| Formula | Space group | System | Theory | Result |
|---|---|---|---|---|
| Ti24HgCu3Se48I | Pm | - | r2SCAN+rVV10 | magnetic moment 0.00 μB/atom |
| TaCoB | Pnma | (112) surface | DFT-r2SCAN | work function 4.60 eV |
| AlB2-type NbB2 | P6/mmm | - | DFT-r2SCAN | mean surface energy of the equilibrium shape 1.80 J/m²; flatness of the equilibrium shape 1.04; elongation of the equilibrium shape 1; sphericity of the equilibrium shape 0.88; formation energy of a 5 nm particle -0.618 eV per atom |
| ordered Mg0.4Cd0.2Zn0.4S | Pmm2 | - | an optimally tuned hybrid (PBE-based) | tuned share of exact exchange at short range 37.1 %; spread of the Wannier function that it's tuned on 2.39 Å² |
| ordered HfGe0.5Si0.5O4 | I-4 | - | r2SCAN, of the electrons alone, at long wavelengths | refractive index 2.043; birefringence 0.036 |
| (001)-oriented RhSc3S6 surface | C2/c | slab: large | the study of adsorption in HSE06+D4 (starting from r2SCAN+D4's structures) | adsorption energy of H by HSE06+D4 -0.06 eV |
| ordered TlMg6Zn6Te6.5Se6.5 | P1 | - | HSEsol | formation energy -0.90 eV/atom |
| MgLa2O2 | I4/mmm | - | DFT-r2SCAN | density 4.34 g/cm³; energy above competing phases 46 meV/atom; cohesive energy 5.51 eV/atom; states at Fermi level 0.28 per eV per atom |
| Na3Li4SrAg2Mg2Te8 | C2 | (11-1) surface | DFT-r2SCAN | surface energy 0.31 J/m2 |
| (0001)-oriented ZnW3C2N2 surface | P6_3/mmc | slab: large | RPBE | adsorption energy of O by RPBE 0.44 eV |
| CuAg3Zn2 | C2/m | (310) surface, slab: large | DFT-r2SCAN | adsorption energy of H by r2SCAN -0.09 eV; adsorption energy of CO by r2SCAN -0.79 eV; adsorption energy of H less that of CO by r2SCAN 0.70 eV |
| LiTaIr2 | Fm-3m | - | DFT-r2SCAN | magnetic moment 0.00 μB/atom |
| CdLiKTe2 | Cmc2_1 | - | r2SCAN+rVV10 | volume 30.6 Å³/atom |
| CsNi2SiO7As | R-3 | - | DFT-HSE06 | theoretical least direct gap 4.66 eV; density 4.89 g/cm³; energy above competing phases 86 meV/atom |
| (110)-oriented SnZrSr2Si2O10 surface | P-1 | against: GaN | band alignment (HSE06, as a correction to r2SCAN) | barrier for electrons from GaN by HSE06 1.41 eV; barrier for holes from GaN by HSE06 1.20 eV; limiting barrier from GaN by HSE06 at the most stable face 1.20 eV |
| (001)-oriented ordered HfZnGe0.5Si0.5 surface | Pmn2_1 | - | DFT-r2SCAN | surface energy 1.50 J/m2 |